First-principles data

rev-vdW-DF2 run on Tl2SeS (space group Fmmm) finished: energy of formation = -0.25 eV/atom
r2SCAN+rVV10 run on Cu₂ZnGeTe₂S₂ (space group #5), (100) surface finished: ionization energy = 4.79 eV
r2SCAN+rVV10 run on CaC₂O₂N₂ (space group #161) finished: net moment = 0.00 μB/atom
DFT-r2SCAN run on Cu₂MgSiSe₄ (space group #31) finished: largest longitudinal piezoelectric stress coefficient = 0.23 C/m², largest longitudinal piezoelectric strain coefficient = 3.0 pC/N, largest longitudinal piezoelectric voltage coefficient = 35.7 mV m/N, largest piezoelectric shear coefficient = 4.1 pC/N, hydrostatic piezoelectric coefficient = 0.2 pC/N, largest coupling of a longitudinal thickness vibration = 0.5 %